Calculated properties

Calculations on the aqueous Ge–O bond-breaking reaction between H2O and Ge(OH)$_3$-OSiH$_3$ (a molecular model of the oxide of SiGe) (in water alone, 1 additional explicit solvent water, associative mechanism) with ωB97M-V/SMD//B3LYP-D4 (remark: this method missed its lab check; in ωB97M-V/SMD it lies below a neighboring minimum, so is no barrier from that side) yield a Gibbs free energy of the first transition state (Ge-O bond formation) relative to the separated reactants at 25 °C of 30.2 kJ mol⁻¹.
Calculations on a free-standing (100) nanofilm (thickness 0.23 nm) of ZrN (space group Fm$\bar{3}$m) (1 monolayer, 300 K, transport along [011]) with RPBE on rescaled r2SCAN geometries (remark: not checked against measurements; functionals differ widely on its moments) yield a width-normalized ballistic conductance at ΔE$_F$ = -0.2 eV of 2.84 G₀/nm, a width-normalized ballistic conductance at ΔE$_F$ = -0.1 eV of 3.37 G₀/nm, a width-normalized ballistic conductance at ΔE$_F$ = +0.1 eV of 3.87 G₀/nm and a width-normalized ballistic conductance at ΔE$_F$ = +0.2 eV of 4.27 G₀/nm.
With ωB97M-V without VV10//ωB97X-D3(BJ), we obtain for gaseous ScEt2(OH) (name: diethyl(hydroxo)scandium) a dipole moment μ of 1.67 D.
With transition-state theory on rev-vdW-DF2//r2SCAN+rVV10, we obtain for the reaction Bi (second layer) + Si (top layer) → Bi (top layer) + Si (second layer) (direct exchange between the top two layers; the two bonded atoms swap places directly, with no adatom or vacancy to help) on adsorbate-free Si(001)-(2×1) (2.36 nm² simulation cell) (remark: not checked against measurements) a decadic logarithm of the kinetic constant in 1/s for an intermediate crossing the barrier at 400 °C of 9.0, a decadic logarithm of the kinetic constant in 1/s for an intermediate crossing the barrier at 600 °C of 10.0, a decadic logarithm of the kinetic constant in 1/s for an intermediate crossing the barrier at 800 °C of 10.6 and a decadic logarithm of the kinetic constant in 1/s for an intermediate crossing the barrier at 1000 °C of 11.0.
With DFT-r2SCAN, we obtain for substitutional Cr on the Si site at a pure-edge threading dislocation (b = a) in SiC (space group P6$_3$mc) (4H, Burgers vector b = 1/3⟨11-20⟩, dislocation line ∥ [0001], (1$\bar{1}$00) glide plane, most stable core found, one defect every 10.1 Å along the dislocation) (remark: not checked against measurements) a charge transition level ε(0/-1) at the dislocation core, relative to the bulk VBM of 1.14 eV and an ε(0/-1) − E$_{VBM}$ in the bulk of 2.19 eV.
Calculations on V_O near the interface of SiO$_2$ on Si$_{0.75}$Ge$_{0.25}$(001), Si$_{0.75}$Ge$_{0.25}$ lattice-matched in plane to Si (5.7 Å into the amorphous SiO2 from interface 1, total charge 0, reaction: Si-Si + HF → Si-F + H-Si) with HISS (remark: one path at one site in one model; an end point may not be fully relaxed; not checked against measurements) yield a ΔE$_{TS}$ vs. neutral site + HF(g) of 1.46 eV and an E$_{FS}$ relative to neutral site + HF(g) of -2.89 eV.
With r2SCAN on r2SCAN+rVV10 geometries, we obtain for the reaction Si-O + HCl → Si-Cl + H-O of one molecule with one Si-O bond in amorphous Si$_{40}$O$_{70}$ cell representing SiOₓ at x = 1.75 (for a representative 1.62 Å Si–O bond, attacked Si coordinated by 3 O and 1 Si, leaving O by 2 Si, Si–O–Si angle 156°) (remark: barely checked against measurements; the glass is a bond-switching model; probably about 0.2 eV too low, to judge by coupled cluster on molecules) a transition-state energy relative to the gas-phase molecule and pristine glass of 2.41 eV and a transition-state energy above the molecule's lowest state beside the bond of 1.24 eV.
Calculations on Mn substituting for Ni at the coincidence interface of NiAl(110) with bcc Ta(110) (one solute atom per 0.70 nm², matched at 2:3 surface cells, rotated by 0°, Ta strained by 0.1% and 0.1%) with DFT-PBEsol (remark: not checked against measurements; an idealized interface, with no sites tried inside the Ta) yield an E$_{seg}$ at the most stable segregation site, relative to a substitutional site in bulk NiAl (negative if bound) of -0.50 eV.
With r2SCAN+rVV10, we obtain for Mo$_\text{Zn}$ in ZnMgSe$_2$ (space group P$\bar{4}$m2) (alloy with an ordered atomic arrangement) (remark: the spin is unsure) an on-site magnetic moment of Mo in the 0 charge state, integrated over the PAW sphere of 3.12 μB and an on-site magnetic moment of Mo in the -1 charge state, integrated over the PAW sphere of 3.61 μB.
With PBEsol on r2SCAN+rVV10 geometries, we obtain for Be/W co-substituted rutile TiO$_2$ (1 Be and 1 W per 16 f.u., each replacing one Ti) (lowest-energy config. found, stress = 0, SG P1, ideal rutile axes, a ≤ b) (remark: this method missed its lab check; the rutile cell is partly reconstructed; the rutile cell can't hold a distortion that may lower it) an electronic contribution to the permittivity along a of 6.79, a high-frequency relative permittivity ε$_∞$ in the b direction of 6.88 and an ε^∞_cc of 7.81.
With transition-state theory on HSE06//r2SCAN+rVV10, we obtain for an isolated Sb adatom on a 1T-HfS$_2$ monolayer (remark: the same calculation in r2SCAN+rVV10 missed its lab check on barriers; the prefactor is assumed, and may be tenfold off) a surface-diffusion hop rate per path, lowest-barrier direction, 25 °C of 9.1e+07 s⁻¹, a surface-diffusion hop rate per path, lowest-barrier direction, 100 °C of 1.1e+09 s⁻¹, a surface-diffusion hop rate per path, lowest-barrier direction, 250 °C of 1.9e+10 s⁻¹ and a surface-diffusion hop rate per path, lowest-barrier direction, 400 °C of 1e+11 s⁻¹.
Calculations on an extra Ar atom in amorphous Ti35Al15N50 (in one cell, at the highest saddle of the easiest endless path, with nearby atoms Ti 2.20, Al 2.32, Ti 2.33, N 2.41 Å away, without zero-point energy) with DFT-r2SCAN (remark: not checked against measurements; a most stable site has a host atom moved to another place, and a lower one may have been missed; for H in metallic glasses such barriers are mostly above the measured ones; a learned potential made the glass) yield a diffusion activation energy of 4.23 eV.
Calculations on Mg$_\text{Al}$-Hf$_\text{Al}$ in corundum (Al$_2$O$_3$) (most stable configuration of each charge state) with HSEsol (remark: not checked against measurements) yield an Ω$_{rel}$ for q = -1 with E$_F$ at the valence-band maximum of 15.6 Å³ and a defect relaxation volume in charge state -1 at E$_F$ = E$_{CBM}$ of 7.6 Å³.
Calculations on a Zn atom (bonded to 5 O; 3.63 Å from the defect) at an O vacancy holding one H (charge +1; as H on metal; the missing O was bonded to 3 Ga; nearest metals Ga at 1.8 Å, Ga at 2.1 Å, Ga at 2.9 Å, Ga at 3.1 Å and Ga at 3.7 Å) in amorphous gallium-zinc oxide (5:1 Ga:Zn) with DFT-r2SCAN (remark: not checked against measurements; a learned potential made the glass; includes a lasting rearrangement of the glass; without the cell's charged background, about 0.2 eV higher per unit of positive charge; with the core hole its sign may differ) yield a ΔE$_B$(Zn 1s, initial state) with respect to the pristine-film Zn average of 0.13 eV and a Zn 1s BE shift (initial state only, same atom, defective minus pristine) of -0.05 eV.
Calculations on Te$_\text{P}$-Si$_\text{Ga}$ in zinc-blende GaP (space group F$\bar{4}$3m) (charge +1, spin 1/2, about C3v symmetry, nucleus: Ga with 4 P at 2.36 to 2.37 Å, 7.74 Å from the atom with the most spin, mean of 6 alike) with DD-PBE0 on HSE06 geometries (remark: this charge is never the stable one; rough, as it's sensitive to the k-mesh; the isotropic part lacks core polarization) yield an isotropic hf interaction constant a of ⁶⁹Ga of 16.8 MHz and a ⁶⁹Ga anisotropic hyperfine parameter b (A∥ = a + 2b) of 0.58 MHz.
With RPBE on r2SCAN geometries, we obtain for Ta on Al's site in ScAl (space group Pm-3m) (remark: not checked against measurements) a heat of solution of tantalum (references: bulk Ta and bulk Al) of 0.54 eV.
Calculations on an O atom (bonded to 2 In and 2 Zn; 2.87 Å from the defect) at an O vacancy holding one H (charge +1; as H on metal; the missing O was bonded to 4 Zn; nearest metals Zn at 1.9 Å, Zn at 1.9 Å, Zn at 2.4 Å, Zn at 3.1 Å and Zn at 3.2 Å) in amorphous indium-zinc oxide (1:2 In:Zn) with DFT-r2SCAN (remark: not checked against measurements; a learned potential made the glass; without the cell's charged background, about 0.2 eV higher per unit of positive charge; with the core hole its sign may differ) yield a ΔE$_B$(O 1s, initial state) with respect to the pristine-film O average of 0.05 eV and an O 1s BE shift (initial state only, same atom, defective minus pristine) of -0.06 eV.
With r2SCAN+rVV10 on rescaled rev-vdW-DF2 geometries, we obtain for an interstitial H atom beneath the Mo(100) surface (H: 1.3 at./nm², strongest-binding site ≤ 2.15 Å deep) (remark: the same calculation in rev-vdW-DF2 missed its lab check on pure metals) an E$_{abs}$(H) vs. ½ H$_2$(g) (exothermic if < 0) of 0.43 eV and an energy relative to the H adatom of 1.27 eV.
Calculations on outdiffusion of fluorine at the NiAl(100) surface with Al termination (weakest-bound F_ads of 7 per cell (10.6 atoms nm⁻²), starting 2.15–4.3 Å below the surface and ending in the first 2.15 Å below it, both at minimum-energy sites, coadsorbates staying on the surface) with RPBE on rescaled rev-vdW-DF2 geometries (remark: not checked against measurements; run without spin, though it may be magnetic; not the effective barrier, as the route passes a lower minimum that would trap the atom) yield an energy of the saddle point relative to the starting site, without zero-point energy of 0.32 eV.
With PBEsol on r2SCAN geometries, we obtain for Cd$_\text{Nb}$ in Al$_3$Nb (space group I4/mmm) (chemical potentials bounded by the elemental phases or spontaneous vacancy formation, competing compounds not considered) (remark: not checked against measurements) a solution energy of Cd under Nb-rich conditions, relative to bulk Cd of 3.29 eV and a solution energy of Cd under Al-rich conditions, relative to bulk Cd of 1.59 eV.
With r2SCAN+rVV10, we obtain for the ligand transfer F* + Al(CH3)3 → CH3* + AlF(CH3)2, which hands CH3 to a top Hf atom (originally bonded to 6 F) on a-HfOF$_2$ (in-plane supercell area: 1.39 nm2) (remark: one site of one small amorphous model) a Bader charge of the reacting F atom at the transition state of -0.84 e, a Bader charge of the reacting Hf atom at the transition state of 2.84 e, a Bader charge of the reacting Al atom at the transition state of 2.42 e and a Bader charge of the reacting C atom at the transition state of -0.72 e.
With DD-r2SCAN, we obtain for Bi on Si's site next to C on Si's site in diamond cubic Si (space group Fd-3m) (in its lowest form at each charge) an Ω$_{rel}$ for q = +1 with E$_F$ at the valence-band maximum of -7.3 Å³, a defect relaxation volume in charge state +1 at E$_F$ = E$_{CBM}$ of -10.0 Å³, a gradient of formation energy against tensile biaxial strain, (001) plane, charge +1, p-type limit (E$_F$ at VBM) of 57 meV/%, a rate of change of the formation energy with uniaxial-stress tensile strain along [110], q = +1, Fermi energy at the valence band edge, lowest value over orientations of 17 meV/% and a max. dE_f/dε over orientations (uniaxial stress ∥ [110], tensile ε > 0, q = +1, E$_F$ = E$_{VBM}$) of 36 meV/%.
Calculations on a C atom (bonded to 3 H and C; one of 2 alike) of intact adsorbed AlMe2(OiPr) on β-Si$_3$N$_4$(0001) with 6.0 F and 6.0 NH per nm² (surface concentration Γ = 0.67 nm⁻²) with HSE06 ΔSCF on r2SCAN+rVV10 geometries (remark: its lab check passed, but had no case like this; at best metastable, as a reacted form is lower) yield a C 1s binding energy (referenced to the vacuum level of the adsorbate-free surface, calibrated to one measured line) of 289.52 eV.
Calculations on Ca on Zr's site next to Cl on O's site in monoclinic ZrO2 (space group P21/c) (charge 0, spin 1/2, on the O site with 3 Zr at a mean 2.09 Å, about C1 symmetry, nucleus: Zr with 7 O at 2.05 to 2.25 Å, 4.5 Å from the atom with the most spin) with r2SCAN on HSE06 geometries (remark: this charge is never the stable one) yield a ⁹¹Zr nuclear quadrupole coupling constant (NQCC) of -23.8 MHz and a net spin within the atom's Voronoi cell of 0.004 electrons.
Calculations on the gas-phase reaction CH3CH2NH2 → CH2NH2 + CH3 with PBE0-D3(BJ) (remark: not checked against measurements) yield a molar enthalpy of reaction at 298 K of 333.5 kJ mol⁻¹ and a reaction entropy change, ΔS$_r$, at 298 K and 1 bar of 166 J/(mol K).
Calculations on the SiH$_4$* → SiH$_3$* + H* step on NiSi(111) with Ni/Si termination and a dmap precoverage of 1.9 nm⁻² (1.54 nm² cell, dmap: 1-dimethylamino-2-propoxide) with harmonic transition-state theory on RPBE//rev-vdW-DF2 (remark: an adsorbed state may be short-lived; the layer has a lower arrangement that the search missed) yield a log10 k$_{fwd}$ (s⁻¹) at 200 °C of 4.7, a log10 k$_{fwd}$ (s⁻¹) at 300 °C of 6.1 and a log10 k$_{fwd}$ (s⁻¹) at 400 °C of 7.0.
With HISS, we obtain for the Ge_Al substitutional at a three-N-backed Al dangling-bond site near a Si$_3$N$_4$/polar-face Al$_{0.25}$Ga$_{0.75}$N interface (0.7 Å deep in Al$_{0.25}$Ga$_{0.75}$N, measured from interface 1, its cation face (0001) adjoining Si$_3$N$_4$) (remark: one site in one model; a hybrid's energy for a metal is a doubtful reference; not checked against measurements) a passivation reaction energy (negative if exothermic) exchanging atoms with Ge and fcc Al (Fermi level at mid-gap of Al0.25Ga0.75N) of 2.79 eV.
With RPBE//rev-vdW-DF2, we obtain for the reaction Ru(EtCp)2* → Ru(cyclo[C(CHCH3)CHCHCHCH])(EtCp)* + H* on Al-terminated RuAl(100) precovered with 22.3 Ru per nm² (periodic surface cell of 1.61 square nanometres) (remark: the search may have missed a lower arrangement of the layer; it binds differently on the clean surface) a transition-state destabilization relative to the clean surface, both energies referenced to the gas (positive = less stable) of -3.69 eV.
With DFT-PBEsol, we obtain for the band of the Al-O stretch of OH bonded to Al and Hf (mixed with the bend of OH bonded to Al and Hf; one mode per cell) at the reacting site after the step O-H* + AlMe3 → O-AlMe2* + CH4 on hydroxylated ($\bar{1}$11) face of monoclinic-phase HfO$_2$ with singly coordinated OH at 2.3 nm⁻² and bridging OH at 2.3 nm⁻² (slab model with a cell area of 1.3 nm²) (remark: such values missed their lab check in r2SCAN+rVV10; the product may have lower forms) a vibrational frequency in the harmonic approximation of 593 1/cm.
Calculations on interstitial Au in amorphous Ti$_{35}$Al$_{15}$N$_{50}$ (initial guess: largest voids, structure relaxed, mean across sites) with DFT-r2SCAN (remark: a learned potential made the glass) yield a Bader charge of Au at the saddle point of the lowest-barrier hop of -0.80 e, a V$_{Bader}$(Au) at the lowest-barrier saddle point of 25.0 Å³, a magnetic moment of Au at the saddle point of the jump with the lowest migration barrier of 0 μB and an Au nearest-neighbor distance in the transition state of the easiest hop of 2.29 Å.
Calculations on rutile TiO$_2$ with 1 Sc_Ti and 1 Li_i per 16-f.u. cell (minimum-energy configuration among those tried, relaxed to σ = 0, SG P1, ideal rutile axes a ≤ b, one domain, 0 K, constant strain) with DFT-PBEsol (remark: the same calculation in r2SCAN+rVV10 missed its lab check; the rutile cell can't hold a distortion that may lower it; the cell is polar, so this may be a frozen ferroelectric's response; undoped rutile TiO2 comes out much too soft) yield a directionally averaged static relative permittivity ε$_r$ of 213, an ε$_s$ along a of 175, an ε$_b$(0) of 178 and a static dielectric constant along c of 285.
With DFT-PBEsol, we obtain for adsorbed atomic N on the (111) surface of Ir (space group Fm-3m) (unreconstructed, with the B step (close-packed, with a triangular microfacet), on the vicinal (332) surface with terraces 12.5 Å wide, one N per 8.1 Å of step, with N at the step, in an fcc hollow, bonded to 2 Ir of the terrace and 1 Ir of the step's foot) a vertical distance above the unrelaxed step edge of -0.94 Å, a Δx from the unrelaxed step edge (+x towards the lower terrace) of 2.50 Å and a shortest N-Ir interatomic distance of 1.97 Å.